DFT-HSE06 gives an O(F) center (site 1 of 2) in In2TiF6 (space group C2/m) (site fraction 1/18) (remark: doubtful: it includes the strain energy of another functional's geometry) a substitution energy of 1.7 eV. HSE12s predicts that La4Sn2O(100) surface (space group I4/mmm) (9.6 Å slab) has a density of states within about 0.2 eV of the Fermi energy of 0.981 states/eV per atom. DFT-r2SCAN gives Mn4GeS8(001) surface (space group F-43m) (9.3 Å slab) a vacuum work function of 5.2 eV. PET-OMat-S (machine-learned potential) gives Cs3Au2Br (space group P4/mmm) a lowest ω_opt(Γ) (< 0 if imaginary) of 22.81 cm⁻¹. DFT-PBEsol predicts that ScHfIr2(100) surface (space group I4/mmm) (8.8 Å slab) has a surface energy per unit area of 2.0 J/m^2. DSH gives a Pb(Ge) center in spinel nickel germanate (site fraction 1/4) a theoretical widest band gap in the vicinity of the Fermi level of 2.735 eV, a theoretical HOMO-LUMO gap of 2.735 eV, a total magnetic moment per cell of 16 Bohr magnetons and a largest local spin magnetic moment μ_spin of 1.820 Bohr magnetons. DFT-HSE06 predicts that Pb2SnSSe2(11-20) surface (space group P-3m1) (8.5 Å slab) has an EA of 3.3 eV. DFT (LDA) gives CaCo2B2N(100) surface (space group I4/mmm) (3.4 Å slab) (remark: doubtful) a vacuum work function of 4.3 eV. rVV10 predicts that PdSnSe4 (space group C2/m) has a lowest ω_opt(Γ) (< 0 if imaginary) of 74.18 cm⁻¹. DFT-PBEsol predicts that orthorhombic copper germanide has a density of states within about 0.4 eV of the Fermi energy of 0.261 states/eV per atom. DFT-HSE06 predicts that a neutral O interstitial in Ti5V8 (space group R-3m) (52-atom cell, Ti-rich) (remark: doubtful: it includes the strain energy of another functional's geometry) has a defect formation enthalpy ΔH_f of -6.4 eV. DFT-r2SCAN predicts that a Bi(Hf) center in HfSnS4 (space group Imma) (site fraction 1/4) has a theoretical HOMO-LUMO gap of 0.000 eV.